DFT results

Formula & Space group & Functional & Result \\
\hline
LiCu(SO4)F & C2/c & DFT (r2SCAN) & average Li vibrational frequency ω$_{av}$ 288 cm^-1; average Cu vibrational frequency ω$_{av}$ 199 cm^-1; average S vibrational frequency ω$_{av}$ 683 cm^-1; average O vibrational frequency ω$_{av}$ 516 cm^-1; average F vibrational frequency ω$_{av}$ 282 cm^-1 \\
ordered Hf$_{0.25}$Zr$_{0.75}$O$_2$ & #1 & DFT (r2SCAN) & root-mean-square displacement of Hf along one axis at 298 K 0.053 Å; root-mean-square displacement of Zr along one axis at 298 K 0.055 Å; root-mean-square displacement of O along one axis at 298 K 0.070 Å \\